Simulation summary

According to r²SCAN, the (110) surface plane of Fe₃PdN [Pm3̄m] (terminated by a half layer of Fe over FePdN) has a vertical relaxation of surface iron (negative towards the centre of the slab) of -0.20 Å.
At the r²SCAN+rVV10 level, the (112) surface plane of C₁₆H₁₂MnN₂O₄ [P1̄] (terminated by H (out of CH) over O (out of OH₂), N, a half layer of C, H, 2 H (out of OH₂), C (out of CH) and C) shows a vertical relaxation of surface hydrogen (negative towards the centre of the slab) of 0.47 Å.
At the r²SCAN+U level, the (112̄0) surface plane of Rb₂Nb₆VCl₁₈ [R3̄] (terminated by a half layer of Cl over 2 Cl, Cl, Nb, a half layer of Cl and NbCl) shows a vertical relaxation of surface chlorine (negative towards the centre of the slab) of 0.04 Å.
At the r²SCAN level, the (201̄) surface plane of La₂Ni₅B₄ [C2/m] (terminated by B over La) shows a vertical relaxation of surface boron (negative towards the centre of the slab) of -0.15 Å.
At the r²SCAN+rVV10 level, the (0001) surface plane of MoTe₂ [P6̄m2] (terminated by Te over Mo) shows a vertical relaxation of surface tellurium (negative towards the centre of the slab) of 0.00 Å.
According to r²SCAN, the (100) surface plane of Ca₂Fe₂Si₂C [C2/m] (terminated by a half layer of C over Ca) has a vertical relaxation of surface carbon (negative towards the centre of the slab) of -0.39 Å.
According to r²SCAN, the (112̄4) surface plane of PrCuPb [P6₃/mmc] (terminated by PrCuPb over PrCuPb) has a vertical relaxation of surface copper (negative towards the centre of the slab) of -0.67 Å, a vertical relaxation of surface lead (negative towards the centre of the slab) of 0.07 Å and a vertical relaxation of surface praseodymium (negative towards the centre of the slab) of -0.15 Å.
At the r²SCAN level, the (010) surface plane of triclinic Mn₄Al₁₁ (terminated by a half layer of Al over Al and Mn) shows a vertical relaxation of surface aluminum (negative towards the centre of the slab) of -0.14 Å.